m-HfO2(-111) surface, modified from bare by replacing O with 2 Cl (5.3 nm⁻²), recoil ejection of HfCl3 from the surface, whole HfCl3 group kicked along the outward surface normal, 3 Hf–Cl bonds to the surface, group's Hf atom 1.59 Å below the topmost atom, 1.31 nm² cell, 0 K by r²SCAN molecular dynamics (remark: not checked against measurements) => outward kinetic energy left to the HfCl4 once it has escaped (estimated after a recoil of 1.787 eV) 0.02 eV, outward kinetic energy left to the HfCl4 once it has escaped (estimated after a recoil of 2.399 eV) 0.35 eV, outward kinetic energy left to the HfCl4 once it has escaped (estimated after a recoil of 3.314 eV) 0.75 eV, outward kinetic energy left to the HfCl4 once it has escaped (estimated after a recoil of 5.523 eV) 2.22 eV, outward kinetic energy left to the HfCl4 once it has escaped (estimated after a recoil of 9.205 eV) 4.86 eV